{"formula": "IrSc6O12", "sg": "R-3", "xc": "r2SCAN and HSE06", "frequency of the most intense IR-active phonon [1/cm]": 463, "absolute infrared intensity of the most intense band [km/mol]": 5732, "total IR intensity [km/mol]": 25494, "wavenumber of the highest-lying longitudinal polar phonon [1/cm]": 770}